Calculated properties

1. H-decorated O vacancy near the interface of amorphous SiO2 on amorphous InGaZnO4, z = 1.6 Å into amorphous SiO2, with z = 0 at interface 1: HSE06 (remark: one site in one model; the passivant doesn't stay bonded at the defect; an unsure charge correction; not checked against measurements) ΔE_pass relative to H2 molecules, E_F at mid-gap of a-InGaZnO4 (negative = exothermic) -1.16 eV
2. molybdenum monophosphide in No. 187, one H atom captured by the P monovacancy, 3 Mo and 1 P around the hydrogen atom: r2SCAN nearest H–Mo separation 2.04 Å, nearest H–P separation 2.51 Å, H–vacancy distance (vacancy on the nearest ideal P site) 0.69 Å
3. β-trisilicon tetranitride in No. 176, germanium–vacancy defect pair (Ge_Si–V_N), charge -2, spin 1/2, on the N site with 3 Si at a mean 1.74 Å, about Cs symmetry, nucleus: Si with 4 N at 1.72 to 1.75 Å, 5.16 Å from the atom with the most spin, mean of 2 alike: r2SCAN on HSE06 geometries (remark: the isotropic part lacks core polarization) Si-29 contact hyperfine constant -5.59 MHz, ²⁹Si dipolar hyperfine coupling T (A∥ = a_iso + 2T) -0.98 MHz
4. the gas-phase dissociative electron attachment e⁻ + Hf(NMe2)3(NEtMe) → Hf(NMe2)2(NEtMe)⁻ + NMe2: ωB97M-V//ωB97X-D3(BJ) (remark: not checked against measurements) thermodynamic threshold energy at 0 K 4.07 eV
5. reaction Ti(cyclo[CCHCHCHCH])(N(CH3)2)3* → Ti(N(CH3)2)3* + cyclo[CCHCHCHCH]* on N/Ti-terminated TiN(100): harmonic transition-state theory on optB88-vdW//rev-vdW-DF2 (remark: the same calculation in rev-vdW-DF2 missed its lab check on barriers; no saddle, and the path may rise further) log10 k_fwd (s⁻¹) at 200 °C 3.9, log10 k_fwd (s⁻¹) at 300 °C 5.4, log10 k_fwd (s⁻¹) at 400 °C 6.5, log10 k_b (s⁻¹ per site, unit coverages) at 300 °C 12.6
6. monoclinic Al7BN8 in Cm, Zn at the B position, an ordered alloy: HSE06 (remark: not checked against measurements) emission FWHM at 300 K for electron capture in charge state 0 0.55 eV
7. gas-phase dissociation AlMe3(CO) → AlMe3 + CO: B2GP-PLYP-D3(BJ)//ωB97X-D3(BJ) (remark: not checked against measurements) D_0 0.29 eV
8. gaseous NbCl2, name: niobium dichloride: B2GP-PLYP-D3(BJ)//ωB97X-D3(BJ) (remark: not checked against measurements) vertical ionisation energy (VIE) 8.30 eV, IE_ad 8.03 eV, VEA 1.24 eV
9. gaseous GeMe2F⁻, singlet, anion of: fluorodimethylgermanium: ωB97X-D3(BJ) r(Ge-C) (center to ligand) 2.032 Å, distance between Ge and F 1.864 Å, angle C-Ge-C 94 degrees, C–Ge–F interatomic angle 95 degrees
10. amorphous indium zinc oxide with an atomic In:Zn ratio of 1:5, Zn atom (bonded to 5 O; 2.37 Å from the defect) at interstitial H (charge +1; as a hydroxyl; nearest metals Zn at 2.3 Å, Zn at 2.4 Å, Zn at 2.4 Å, Zn at 2.5 Å and Zn at 2.9 Å): r2SCAN (remark: such values missed their lab check; a learned potential made the glass; includes a lasting rearrangement of the glass) C_Q (e²qQ/h) of ⁶⁷Zn 20.1 MHz, quadrupolar asymmetry 0.39
11. complex of one oxygen vacancy and 2 hydrogen atoms near the a-HfO2/a-SiO2 interface, z = 0.3 Å into amorphous HfO2, with z = 0 at interface 1: HSE06 (remark: one site in one model; a metastable level; this method missed its lab check) trap energy E_T − E_V for the +2/+1 transition, with respect to the a-HfO2 valence band 4.38 eV, trap energy E_T − E_V for the +1/0 transition, with respect to the a-HfO2 valence band 1.39 eV, trap energy E_T − E_V for the -1/-2 transition, with respect to the a-HfO2 valence band 4.04 eV
12. pristine rutile TiO2(110), surface Ti atom (bonded to 5 O, and to Cl of the adsorbate; 1.4 Å below the adsorbate-free surface's top heavy atom; one of 2 alike) beside the adsorbed product of the step MoO2Cl2 → MoO2Cl* + Cl*, surface concentration Γ = 0.87 nm⁻²: r2SCAN ΔSCF on r2SCAN+rVV10 geometries (remark: its lab check passed, but had no case like this; the product may have lower forms; less sure, as electrons probably drifted into a level that the hole pulls down; less sure for a transition metal in a compound) Ti 2p3/2 chemical shift referenced to the substrate's own Ti 2p3/2 line 0.09 eV, final-state term of ΔE_B(Ti 2p3/2) relative to the substrate peak 0.00 eV